compound, space group, functional, refractive index n (λ → ∞), ε_∞, refractive index at 589 nm, long-wavelength refractive-index anisotropy, Δn at 589 nm, threshold energy for direct absorption of 1 per micrometer [eV]
MgZrN2, No. 62, r2SCAN shifted to the HSE06 gap, 2.43, 5.91, 2.56, 0.099, 0.150, 2.95